Computed values

Task: estimate the DFT-PBE result for Cu3Ag3Sn2 (space group P4mm) (at 10 GPa).
Answer: lattice constant a 3.250 Å, lattice constant c 12.01 Å, density 9.839 g/cm³ and mean distance to the nearest neighbour 2.706 Å

Q: What does DFT-PBEsol give for NbW6MoPt4 (space group Pm, No. 6)?
A: The shortest distance from Pt to its first shell of neighbours is 2.637 Å and the longest distance from Pt to its first shell of neighbours is 3.031 Å.

Task: estimate the PET-MAD-S 1.6 (machine-learned potential) result for K2AgI3 (space group P-3m1, No. 164).
Answer: shear modulus (Hill average) 4.96 GPa, Young's modulus (Hill average) 13.58 GPa, elastic constant C11 20.76 GPa, elastic constant C12 16.71 GPa, elastic constant C13 13.26 GPa and elastic constant C33 27.06 GPa

Q: What does DFT-PBE give for WSe3 (tungsten triselenide) (space group P-421m, No. 113)?
A: The density is 4.016 g/cm³, the mean distance to the nearest neighbour is 2.311 Å, the lattice constant a is 13.23 Å, the lattice constant c is 3.977 Å and the mean distance from the Se site to its first shell of neighbours is 2.861 Å.

Task: estimate the DFT-r2SCAN result for C54 niobium disilicide (remark: doubtful: it includes the strain energy of another functional's geometry).
Answer: formation energy -0.50 eV/atom
Experiment gives NbSi2 (hexagonal, P6222) a formation enthalpy of -138.1 kJ/mol (298 K).

Q: What does DFT-r2SCAN give for In4AuSb5 (space group R3m, No. 160)?
A: The density of states within about 0.2 eV of the Fermi level is 0.408 states/eV per atom.

Q: What does LAK give for TiVO4 (space group P-421m, No. 113) ((001) biaxial strain, ε = +1.5%)?
A: The theoretical band gap is 0.00 eV.

Q: What does DFT-PBE give for ordered AlP0.5As0.5 (space group Pm, No. 6) (-0.8% uniaxial deformation along [010])?
A: The volume is 22.1 Å³/atom.